DFT results

When Hf₅Ru₄Pd (space group P4/mmm, no. 123) is calculated with r2SCAN, the imaginary part of the interband dielectric function at 0.5 eV is 62, the imaginary part of the interband dielectric function at 0.75 eV is 31, the imaginary part of the interband dielectric function at 1 eV is 36, the imaginary part of the interband dielectric function at 1.25 eV is 28, the imaginary part of the interband dielectric function at 1.5 eV is 19 and the imaginary part of the interband dielectric function at 2 eV is 18. We ran r2SCAN on L21 ScAg₂In and found that its imaginary part of the interband dielectric function at 0.5 eV is 19, its imaginary part of the interband dielectric function at 0.75 eV is 12, its imaginary part of the interband dielectric function at 1 eV is 12, its imaginary part of the interband dielectric function at 1.25 eV is 26, its imaginary part of the interband dielectric function at 1.5 eV is 26 and its imaginary part of the interband dielectric function at 2 eV is 15. We ran r2SCAN on MgHfPd (space group P4/nmm) and found that its imaginary part of the interband dielectric function at 3 eV is 14 and its imaginary part of the interband dielectric function at 5 eV is 6.8. We ran r2SCAN on Ba₂Au₂Al₆Si₃ (space group I4mm, no. 107) and found that its imaginary part of the interband dielectric function at 3 eV is 18 and its imaginary part of the interband dielectric function at 5 eV is 7.4. We ran r2SCAN on Ba2MgGa4Sn3 (space group P-4m2) and found that its imaginary part of the interband dielectric function at 3 eV is 17 and its imaginary part of the interband dielectric function at 5 eV is 4.9. When V₅B₂As (space group I4/mcm, no. 140) is calculated with r2SCAN, the imaginary part of the interband dielectric function at 0.5 eV is 76, the imaginary part of the interband dielectric function at 0.75 eV is 58, the imaginary part of the interband dielectric function at 1 eV is 40, the imaginary part of the interband dielectric function at 1.25 eV is 32, the imaginary part of the interband dielectric function at 1.5 eV is 29 and the imaginary part of the interband dielectric function at 2 eV is 23. When Y₄Mg₃ (space group P6/mmm, no. 191) is calculated with r2SCAN, the imaginary part of the interband dielectric function at 0.5 eV is 86, the imaginary part of the interband dielectric function at 0.75 eV is 42, the imaginary part of the interband dielectric function at 1 eV is 15, the imaginary part of the interband dielectric function at 1.25 eV is 17, the imaginary part of the interband dielectric function at 1.5 eV is 20 and the imaginary part of the interband dielectric function at 2 eV is 15. When ZrTaNbIr (space group F-43m, no. 216) is calculated with r2SCAN, the imaginary part of the interband dielectric function at 0.5 eV is 80, the imaginary part of the interband dielectric function at 0.75 eV is 66, the imaginary part of the interband dielectric function at 1 eV is 53, the imaginary part of the interband dielectric function at 1.25 eV is 61, the imaginary part of the interband dielectric function at 1.5 eV is 42 and the imaginary part of the interband dielectric function at 2 eV is 25. When Er2Ni2Ga (space group Immm) is calculated with r2SCAN, the imaginary part of the interband dielectric function at 3 eV is 13 and the imaginary part of the interband dielectric function at 5 eV is 7.0. We ran r2SCAN on CaNiAl (space group Pnma, no. 62) and found that its imaginary part of the interband dielectric function at 0.5 eV is 72, its imaginary part of the interband dielectric function at 0.75 eV is 48, its imaginary part of the interband dielectric function at 1 eV is 34, its imaginary part of the interband dielectric function at 1.25 eV is 27, its imaginary part of the interband dielectric function at 1.5 eV is 22 and its imaginary part of the interband dielectric function at 2 eV is 16. When La2Cu3Zn4Ga (space group P-4m2) is calculated with r2SCAN, the imaginary part of the interband dielectric function at 0.5 eV is 125, the imaginary part of the interband dielectric function at 0.75 eV is 57, the imaginary part of the interband dielectric function at 1 eV is 44, the imaginary part of the interband dielectric function at 1.25 eV is 32, the imaginary part of the interband dielectric function at 1.5 eV is 24 and the imaginary part of the interband dielectric function at 2 eV is 15. When Y₂W₃Si₄ (space group P2₁/c, no. 14) is calculated with r2SCAN, the imaginary part of the interband dielectric function at 3 eV is 15 and the imaginary part of the interband dielectric function at 5 eV is 11. When Hf2Pd2Ga3 (space group C2/m) is calculated with r2SCAN, the imaginary part of the interband dielectric function at 0.5 eV is 33, the imaginary part of the interband dielectric function at 0.75 eV is 36, the imaginary part of the interband dielectric function at 1 eV is 32, the imaginary part of the interband dielectric function at 1.25 eV is 27, the imaginary part of the interband dielectric function at 1.5 eV is 31 and the imaginary part of the interband dielectric function at 2 eV is 26. When HfTiRu (space group Imma, no. 74) is calculated with r2SCAN, the imaginary part of the interband dielectric function at 0.5 eV is 60, the imaginary part of the interband dielectric function at 0.75 eV is 62, the imaginary part of the interband dielectric function at 1 eV is 53, the imaginary part of the interband dielectric function at 1.25 eV is 43, the imaginary part of the interband dielectric function at 1.5 eV is 34 and the imaginary part of the interband dielectric function at 2 eV is 27. We ran r2SCAN on Sc₂Mg₃Au₂Zn (space group P-4m2, no. 115) and found that its imaginary part of the interband dielectric function at 3 eV is 12 and its imaginary part of the interband dielectric function at 5 eV is 8.8. We ran r2SCAN on LaAgC (space group C2/m, no. 12) and found that its imaginary part of the interband dielectric function at 0.5 eV is 47, its imaginary part of the interband dielectric function at 0.75 eV is 34, its imaginary part of the interband dielectric function at 1 eV is 23, its imaginary part of the interband dielectric function at 1.25 eV is 16, its imaginary part of the interband dielectric function at 1.5 eV is 15 and its imaginary part of the interband dielectric function at 2 eV is 12. We ran r2SCAN on Sr3Ni4Sn4 (space group I-43m) and found that its imaginary part of the interband dielectric function at 3 eV is 11 and its imaginary part of the interband dielectric function at 5 eV is 6.3. We ran r2SCAN+rVV10 on La₈Te₄SeS₃ (space group R-3m, no. 166) and found that its imaginary part of the interband dielectric function at 3 eV is 4.1 and its imaginary part of the interband dielectric function at 5 eV is 7.5. We ran r2SCAN on Sr2PdPtN (space group P4/mmm) and found that its imaginary part of the interband dielectric function at 0.5 eV is 14, its imaginary part of the interband dielectric function at 0.75 eV is 13, its imaginary part of the interband dielectric function at 1 eV is 15, its imaginary part of the interband dielectric function at 1.25 eV is 11, its imaginary part of the interband dielectric function at 1.5 eV is 12 and its imaginary part of the interband dielectric function at 2 eV is 14. When La₂Mg₃Zn₃Ge₃ (space group P-62m, no. 189) is calculated with r2SCAN, the imaginary part of the interband dielectric function at 0.5 eV is 5.7, the imaginary part of the interband dielectric function at 0.75 eV is 7.5, the imaginary part of the interband dielectric function at 1 eV is 15, the imaginary part of the interband dielectric function at 1.25 eV is 20, the imaginary part of the interband dielectric function at 1.5 eV is 25 and the imaginary part of the interband dielectric function at 2 eV is 34. We ran r2SCAN on Ca₅Pd₄ (space group C2/m, no. 12) and found that its imaginary part of the interband dielectric function at 0.5 eV is 58, its imaginary part of the interband dielectric function at 0.75 eV is 39, its imaginary part of the interband dielectric function at 1 eV is 29, its imaginary part of the interband dielectric function at 1.25 eV is 25, its imaginary part of the interband dielectric function at 1.5 eV is 17 and its imaginary part of the interband dielectric function at 2 eV is 8.9. When BaCu₄Ga₂ (space group I4/mcm, no. 140) is calculated with r2SCAN, the imaginary part of the interband dielectric function at 0.5 eV is 99, the imaginary part of the interband dielectric function at 0.75 eV is 43, the imaginary part of the interband dielectric function at 1 eV is 27, the imaginary part of the interband dielectric function at 1.25 eV is 20, the imaginary part of the interband dielectric function at 1.5 eV is 14 and the imaginary part of the interband dielectric function at 2 eV is 9.6. When La₂Pt₄AgGa₃ (space group P-4m2, no. 115) is calculated with r2SCAN, the imaginary part of the interband dielectric function at 0.5 eV is 96, the imaginary part of the interband dielectric function at 0.75 eV is 54, the imaginary part of the interband dielectric function at 1 eV is 38, the imaginary part of the interband dielectric function at 1.25 eV is 26, the imaginary part of the interband dielectric function at 1.5 eV is 18 and the imaginary part of the interband dielectric function at 2 eV is 13. When NbIr₂Pt (space group P4/mmm, no. 123) is calculated with r2SCAN, the imaginary part of the interband dielectric function at 0.5 eV is 21, the imaginary part of the interband dielectric function at 0.75 eV is 28, the imaginary part of the interband dielectric function at 1 eV is 38, the imaginary part of the interband dielectric function at 1.25 eV is 31, the imaginary part of the interband dielectric function at 1.5 eV is 30 and the imaginary part of the interband dielectric function at 2 eV is 42. When ErPt3Al5 (space group Pnma) is calculated with r2SCAN, the imaginary part of the interband dielectric function at 0.5 eV is 81, the imaginary part of the interband dielectric function at 0.75 eV is 58, the imaginary part of the interband dielectric function at 1 eV is 45, the imaginary part of the interband dielectric function at 1.25 eV is 34, the imaginary part of the interband dielectric function at 1.5 eV is 25 and the imaginary part of the interband dielectric function at 2 eV is 14. When Ni₂₁Zn₂B₂₀ (space group I4/mmm, no. 139) is calculated with r2SCAN, the imaginary part of the interband dielectric function at 0.5 eV is 61, the imaginary part of the interband dielectric function at 0.75 eV is 33, the imaginary part of the interband dielectric function at 1 eV is 28, the imaginary part of the interband dielectric function at 1.25 eV is 26, the imaginary part of the interband dielectric function at 1.5 eV is 18 and the imaginary part of the interband dielectric function at 2 eV is 14. We ran r2SCAN on Sr₃Zn₄Al₂ (space group C2/m, no. 12) and found that its imaginary part of the interband dielectric function at 3 eV is 6.8 and its imaginary part of the interband dielectric function at 5 eV is 4.0. We ran r2SCAN on Ca₃Ni₂P₃ (space group Cmcm, no. 63) and found that its imaginary part of the interband dielectric function at 3 eV is 7.2 and its imaginary part of the interband dielectric function at 5 eV is 6.1. When Sc₆PdSb₂ (space group P-62m, no. 189) is calculated with r2SCAN, the imaginary part of the interband dielectric function at 3 eV is 11 and the imaginary part of the interband dielectric function at 5 eV is 7.6. When Ag3Au8In (space group P2/m) is calculated with r2SCAN, the imaginary part of the interband dielectric function at 0.5 eV is 84, the imaginary part of the interband dielectric function at 0.75 eV is 33, the imaginary part of the interband dielectric function at 1 eV is 15, the imaginary part of the interband dielectric function at 1.25 eV is 8.3, the imaginary part of the interband dielectric function at 1.5 eV is 6.0 and the imaginary part of the interband dielectric function at 2 eV is 3.8. When Sc3NiRh2Sn3 (space group P-62m) is calculated with r2SCAN, the imaginary part of the interband dielectric function at 3 eV is 17 and the imaginary part of the interband dielectric function at 5 eV is 8.7. We ran r2SCAN on ZrRuPdIn (space group F-43m, no. 216) and found that its imaginary part of the interband dielectric function at 0.5 eV is 42, its imaginary part of the interband dielectric function at 0.75 eV is 37, its imaginary part of the interband dielectric function at 1 eV is 14, its imaginary part of the interband dielectric function at 1.25 eV is 20, its imaginary part of the interband dielectric function at 1.5 eV is 19 and its imaginary part of the interband dielectric function at 2 eV is 15.